DFT results

Compound; Space group; Case; Functional; Mean density of states in a window of roughly ±0.4 eV centred on EF [states/eV per atom]
monoclinic Sn6InCu3Au2; Cm; neutral tin vacancy (V_Sn) (next to 4 Cu), 36-atom cell; r²SCAN; 0.377